Calculated properties

crystal & space group & case & method & remark & result \\
\hline
Sr2CoReO6 & I4/m & (100) surface, 5.6 Å film & MACE-MPA-0 (machine-learned potential) & not the ground state & γ$_{surf}$ 0.8 J/m2 \\
AlNbN2 & R-3m & (11-20) surface, 5.8 Å film & PBEsol & - & γ$_{surf}$ 3.0 J/m2 \\
HfSiC$_{2}$ & No. 156 & neutral Hf vacancy (site 1 of 3), 36 atoms per supercell & PBEsol & - & average outward movement of the atoms coordinating the defect site -0.017 angstrom; maximum host-atom displacement 0.199 angstrom \\
B2 FeCo (110) & - & 7.9-Å-thick slab & PBEsol & - & density of states N(E) averaged over approximately E$_{F}$ ± 0.2 eV 0.681 states/eV per atom; near-E$_{F}$ spin polarization -55.33 %; highest spin moment of any atom 2.835 μB \\
ordered Zr$_{0.5}$Ti$_{0.5}$O$_{2}$ (100) & No. 119 & 5.9-Å-thick slab & PBEsol & doubtful: it includes the strain energy of another functional's geometry & γ$_{surf}$ 0.8 J/m2 \\
NaLiClBr & No. 160 & Se substitutional on Br, (0001)-oriented, in-plane biaxial strain of -1.5%, 1 of 7 sites doped & PBE & - & net μ$_{spin}$ per cell 1 μB; highest spin moment of any atom 0.485 μB \\
GaInNAs (11-20) & No. 160 & 3.7-Å-thick slab & PBE & - & VBM depth below vacuum 5.4 eV \\
TiMo & Cmmm & (010) surface, 11.6 Å film & LDA & - & density of states N(E) averaged over approximately E$_{F}$ ± 0.2 eV 1.135 states/eV per atom \\
ordered Mg$_{0.5}$Zn$_{0.5}$F$_{2}$ & No. 109 & - & PBEsol & - & static dielectric constant κ 7 \\
BaNiS2 & P4/nmm & Al substituting for Ni, 25% Al & r2SCAN & doubtful & net μ$_{spin}$ per cell 3.961 μB; highest spin moment of any atom 1.118 μB \\
MoNbN$_{2}$ & No. 25 & W substitutional on Nb, sublattice concentration 1/8 & PBE & - & substitution energy 2.0 eV \\
NiCoRuSi$_{6}$ (100) & No. 44 & 7.6-Å-thick slab & PBE & - & density of states N(E) averaged over approximately E$_{F}$ ± 0.2 eV 0.496 states/eV per atom \\
SnZn3O4 & P3m1 & - & MACE-MPA-0 (machine-learned potential) & - & cell volume per atom 14 Å³/atom \\
SrSi2 & P4332 & (001) surface, 9.7 Å film & revPBE & - & work function φ 3.1 eV \\
AgYMg & No. 157 & Au substitutional on Ag (9-fold site), sublattice concentration 1/9 & PET-OMat-S (machine-learned potential) & doubtful: it relaxed to a cell whose proportions differ from the given one's by over 8% & substitution energy -1.3 eV \\
In$_{4}$GaAs$_{2}$Bi$_{3}$ (100) & No. 119 & 6.9-Å-thick slab & PBE & - & work function φ 4.2 eV \\
HfZrS3Se & Pm & - & rev-vdW-DF2 & doubtful: it includes the strain energy of another functional's geometry & formation energy per atom -1.7 eV atom⁻¹ \\
NiPdSi$_{2}$ & No. 31 & - & r2SCAN & - & density of states N(E) averaged over approximately E$_{F}$ ± 0.4 eV 0.281 states/eV per atom \\
ordered PtGe$_{0.5}$Si$_{0.5}$ (010) & No. 26 & 17.9-Å-thick slab & PET-MAD-S 1.6 (machine-learned potential) & - & γ$_{surf}$ 1.8 J/m2 \\
RuHf2NbO8 & Cmm2 & La substituting for Hf (site 2 of 2), 1 in 4 & PBE & doubtful: the average over energy may be far from the value at the Fermi level itself, and can even change the other way & density of states N(E) averaged over approximately E$_{F}$ ± 0.4 eV 0.311 states/eV per atom; near-E$_{F}$ spin polarization -84.68 % \\
Al$_{3}$InC$_{3}$ & No. 187 & Pb substitutional on In, sublattice concentration 1/4 & PBEsol & - & density of states N(E) averaged over approximately E$_{F}$ ± 0.4 eV 0.278 states/eV per atom \\
Rb$_{3}$CsBr$_{2}$I$_{2}$ & No. 107 & - & PBEsol & - & average high-frequency dielectric constant 3.240; static refractive index n(0) averaged over directions 1.800; optical anisotropy Δn (n$_{e}$ − n$_{o}$) -0.009 \\
ZnAl$_{3}$Pd$_{2}$Pt$_{2}$ & No. 42 & - & PBE & doubtful: it includes the strain energy of another functional's geometry & E$_{mix}$ (ref. PtPdZn$_{2}$ and PtPdAl$_{2}$, both Pmmm) -6.280 meV atom⁻¹ \\
InGa3O6 & Cm & N substituting for O (site 1 of 6), 5.56% N & PBEsol & - & lattice parameter along the a axis 11.37 angstrom; lattice constant b 3.165 angstrom; lattice parameter c 6.684 angstrom; mean distance between the dopant and its 3 nearest neighbours 1.895 angstrom; relative variation of the volume per atom -1.396 % \\